First-principles data

trigonal SrLaPt2As2 [P-3m1] by PBEsol -> ρλ perpendicular to the c-axis 18.79 10⁻¹⁶ Ω m², ρ × λ parallel to the c axis 855.6 10⁻¹⁶ Ω m², polycrystalline Poisson's ratio ν (Hill average) 0.311, longitudinal sound velocity v_l (polycrystalline) 3.947 km s⁻¹, polycrystalline transverse sound velocity 2.066 km s⁻¹, Debye characteristic temperature from elastic data 243.8 K
W2IrRh [P4/mmm] by r²SCAN -> ρλ perpendicular to the c-axis 7.498 10⁻¹⁶ Ω m², ρ × λ parallel to the c axis 11.64 10⁻¹⁶ Ω m²
tetragonal RhNi2Al3 [P4/mmm] by PBEsol -> ρλ perpendicular to the c-axis 10.04 10⁻¹⁶ Ω m², ρ × λ parallel to the c axis 9.941 10⁻¹⁶ Ω m², polycrystalline Poisson's ratio ν (Hill average) 0.291, longitudinal sound velocity v_l (polycrystalline) 6.688 km s⁻¹, polycrystalline transverse sound velocity 3.630 km s⁻¹, Debye characteristic temperature from elastic data 523.4 K
tetragonal ordered In0.5Ga0.5As0.5Sb0.5 [P4mm], (001) in-plane biaxial strain of +1.5%, no out-of-plane cell relaxation by PBEsol -> ρλ perpendicular to the c-axis 11.22 10⁻¹⁶ Ω m², ρ × λ parallel to the c axis 51.02 10⁻¹⁶ Ω m², E(ε) − E(0) 3.916 meV atom⁻¹, half-trace of the in-plane stress tensor (compression negative) 1.633 GPa